Calculated properties

compound; space group; system; method; remark; work function Φ [eV]
(110)-oriented Pd5Ag4Zn surface; P4/mmm; d_slab = 8.0 Å; PBEsol; -; 4.8
(11-20)-oriented CaLaPd4Ge2 surface; P-6m2; d_slab = 10.9 Å; PBEsol; -; 3.8
(100)-oriented Ir3Rh surface; I4/mmm; d_slab = 3.8 Å; HSE06; -; 5.7
RhAlCl6; -; nickel replacing rhodium in a sheet, substitution level 1/4; PBEsol; -; 6.5
(11-20)-oriented ScHfN2 surface; R-3m; d_slab = 4.8 Å; HSE12s; -; 2.8
MoIr; P4/mmm; (110) surface, 3.9 Å film; r2SCAN; -; 4.6
(11-20)-oriented MnCuGa surface; P-6m2; d_slab = 4.1 Å; r2SCAN; -; 4.6
Ba3Cu2Si4; C2/m; (110) surface, 7.7 Å film; r2SCAN; -; 2.9
(110)-oriented Ta2Mo surface; I4/mmm; d_slab = 4.5 Å; r²SCAN+SOC; -; 4.6
(111)-oriented Mg6In2N surface; Fm-3m; d_slab = 10.2 Å; LDA; -; 4.0
(11-20)-oriented Sr2RhGa surface; R3m; d_slab = 10.7 Å; PBEsol; -; 2.9
(11-20)-oriented CaPtAs surface; P-6m2; d_slab = 6.3 Å; HSE06; -; 4.1
Sc4TiAs5; -; (100) film, about 8 Å thick ({310} on the underlying cubic axes), with Hf for the outermost Sc; HSE06; -; 3.9
(11-20)-oriented Mg3Y4Bi surface; R-3m; d_slab = 10.6 Å; r2SCAN; -; 3.7
(11-20)-oriented PtNi2Cu3 surface; P-6m2; d_slab = 3.9 Å; PBEsol; -; 4.8
(100)-oriented Sc2MoSi2 surface; P4/mbm; d_slab = 6.7 Å; MS1; -; 3.6
(010)-oriented BaZnInGa2 surface; Imm2; d_slab = 11.3 Å; r²SCAN+SOC; -; 3.5
(101)-oriented LaCr2P2 surface; I4/mmm; d_slab = 7.1 Å; HSE03; doubtful; 4.1
(010)-oriented ZrNbSi surface; Pnma; d_slab = 3.6 Å; r2SCAN; -; 3.3
(101)-oriented MgHf4In5 surface; P4/mmm; d_slab = 9.2 Å; r2SCAN; -; 3.8
(101)-oriented PuIn surface; P4/mmm; d_slab = 10.5 Å; PBEsol; -; 3.6
Ta8Ni; I4/mmm; (110) surface, 13.5 Å film; WC; -; 4.4
(100)-oriented ZnIn5Ga4 surface; C2/m; d_slab = 8.4 Å; r2SCAN; -; 4.1
Sc2Se; -; (100) film, about 7 Å thick, with In for the outermost Sc; PBEsol; -; 4.4
TaMo3S4Se4; -; phosphorus replacing sulfur (site 2 of 4) in a sheet, substitution level 1/12; PBEsol; doubtful; 5.5
NbIrCuAl; F-43m; (110) surface, 4.3 Å film; r2SCAN; -; 4.5
(010)-oriented CaYRhGa surface; Amm2; d_slab = 4.0 Å; HSE06; doubtful; 2.7
(110)-oriented V2MoPd surface; P4/mmm; d_slab = 4.3 Å; HSE06; -; 4.3
(010)-oriented AgGeSiP3 surface; Cm; d_slab = 5.6 Å; WC; -; 5.2
(100)-oriented VIr8Ni2 surface; C2/m; d_slab = 13.0 Å; PBEsol; -; 4.9
(100)-oriented beta-molybdenum digermanide surface; I4/mmm; d_slab = 9.9 Å; SCAN+rVV10; -; 4.8
(010)-oriented TiAu9 surface; C2/m; d_slab = 8.0 Å; r2SCAN; -; 4.9